Computed values

Formula & Method & Remark & Result \\
\hline
I-42d ZnGeAs2(110) on I-42d CuInSe2(110) & r²SCAN+rVV10 & not checked against measurements & valence band step from CuInSe$_2$ to ZnGeAs$_2$ 0.04 eV; conduction band step from CuInSe$_2$ to ZnGeAs$_2$ 0.62 eV \\
cubic RbF(100)/tetragonal MgH$_2$(100) & r²SCAN+rVV10 with HSE06 band edges & - & valence band step from MgH$_2$ to RbF -3.12 eV; conduction band step from MgH$_2$ to RbF -0.26 eV \\
Pmn21 AgCu2PS4(010) on C2/c Nb2O5(001) & r²SCAN+rVV10 with HSE06 band edges & - & valence band step from Nb$_2$O$_5$ to AgCu$_2$PS$_4$ 2.64 eV; conduction band step from Nb$_2$O$_5$ to AgCu$_2$PS$_4$ 1.03 eV \\
tetragonal CdGeAs$_2$(110)/cubic CdS(110) & hybrid DFT (HSE06) & not checked against measurements & valence band step from CdS to CdGeAs$_2$ 1.38 eV; conduction band step from CdS to CdGeAs$_2$ -0.27 eV \\
tetragonal AlInAs$_2$(100) [zincblende (110)]/cubic CdS(110) & r²SCAN+rVV10 with HSE06 band edges & not checked against measurements & valence band step from CdS to AlInAs$_2$ 1.39 eV; conduction band step from CdS to AlInAs$_2$ 0.68 eV \\
tetragonal BaAl$_2$Te$_4$(100)/tetragonal NaMgAs(001) & r²SCAN+rVV10 with HSE06 band edges & - & valence band step from NaMgAs to BaAl$_2$Te$_4$ -2.00 eV; conduction band step from NaMgAs to BaAl$_2$Te$_4$ -1.74 eV \\
orthorhombic ScAlN$_2$(110) [wurtzite (10-10)]/rutile CoF$_2$(110) & r²SCAN+rVV10 with HSE06 band edges & - & valence band step from CoF$_2$ to ScAlN$_2$ 1.55 eV; conduction band step from CoF$_2$ to ScAlN$_2$ 0.79 eV \\
cubic PbTiO$_3$(100)/orthorhombic SrZrO$_3$(010) & r²SCAN+rVV10 with HSE06 band edges & - & valence band step from SrZrO$_3$ to PbTiO$_3$ 1.11 eV; conduction band step from SrZrO$_3$ to PbTiO$_3$ -1.49 eV \\